Simulation summary

Within DFT-r2SCAN, diffusion of interstitial He in cubic ruthenium monosilicide [Pm-3m, No. 221] (at the highest-energy saddle point for 3D diffusion, He coordinated by 2 Ru and 3 Si) is found to have a shortest He-Ru interatomic distance of 1.81 Å, a shortest He-Si interatomic distance of 1.94 Å, a d(He–nearest ideal Ru site) of 1.54 Å and a He hop length of 1.39 Å.